Crystal  System  Functional  Remark  Result
m-HfO2(-111) surface, modified from bare by replacing O with 2 Cl (5.3 nm⁻²)  recoil ejection of HfCl2 from the surface, kick along the outward normal to the group HfCl2 as a whole with ligands that it shared with its neighbours, which has 4 Hf-O and 2 Cl-Hf bonds to the surface and whose Hf lies 5.73 Å below the highest atom, 1.31 nm² cell at 0 K, one trajectory after a recoil of 19.99 eV, the departing fragment being the kicked atoms with any ligands that hung on them, less any that have broken away  r²SCAN molecular dynamics  may be off, as the trajectory didn't conserve energy well  magnetic moment within the departing fragment's atomic spheres (at 14.58 fs) 0.00 μB; magnetic moment within the departing fragment's atomic spheres (at 29.61 fs) 0.00 μB; magnetic moment within the departing fragment's atomic spheres (at 45.84 fs) 0.00 μB; magnetic moment within the departing fragment's atomic spheres (at 63.32 fs) 0.00 μB; magnetic moment within the departing fragment's atomic spheres (at 81.05 fs) 0.00 μB; magnetic moment within the departing fragment's atomic spheres (at 105.89 fs) 0.00 μB
fluorinated α-Al2O3(0001), with 15.3 bridging F per nm², then modified (O replaced by 2 F: 4.4 per nm²)  recoil ejection of AlF from the surface, kick along the outward normal to the group AlF as a whole with ligands that it shared with its neighbours, which has 5 Al-F and 1 F-Al bonds to the surface and whose Al lies 1.17 Å below the highest atom, 1.37 nm² cell at 0 K, one trajectory after a recoil of 10.09 eV, the departing fragment being the kicked atoms with any ligands that hung on them, less any that have broken away  r²SCAN molecular dynamics  -  magnetic moment within the departing fragment's atomic spheres (at 109.63 fs) 0.00 μB; magnetic moment within the departing fragment's atomic spheres (at 137.94 fs) 0.00 μB; magnetic moment within the departing fragment's atomic spheres (at 173.94 fs) 0.00 μB